Calculations on Zr2CoNi (space group P21/m) with HISS yield an atomic volume of 16 Å³/atom. With MS-PBEl, we obtain for TiTaAl6 intermetallic (space group P4/mmm) an atomic volume of 16 Å³/atom. Calculations on Cs2KRbS2 (space group P-4m2) with HSE03+SOC yield an atomic volume of 41 Å³/atom. With HSE06+D3(BJ), we obtain for SnNbS2Se2 (space group P-6m2) (at 1 GPa) an atomic volume of 20 Å³/atom. Calculations on MgYNiCu intermetallic (space group F-43m) with MACE-MPA-0 (machine-learned potential) yield an atomic volume of 18 Å³/atom. Calculations on KCsSbF6 (space group P3m1) with r²SCAN yield an atomic volume of 18 Å³/atom. With r²SCAN+D3(BJ), we obtain for Zr2HfSe5S (space group Cm) an atomic volume of 25 Å³/atom. Calculations on wurtzite beryllium sulfide (space group P6_3mc) (at 4.5 GPa) with GGA-PBEsol yield an atomic volume of 14 Å³/atom.